Calculated properties

Crystal  System  Method  Remark  ⁷¹Ga quadrupole coupling constant (C_Q) [MHz]  Electric field gradient asymmetry parameter
InGaZnO4 in a low-density amorphous state at 5.24 g/cm³  Ga atom (bonded to 4 O at 1.83 to 1.86 Å), quenched sample no. 3, free of defects  DFT-r2SCAN  such values missed their lab check; a learned potential made the glass  10.3  0.35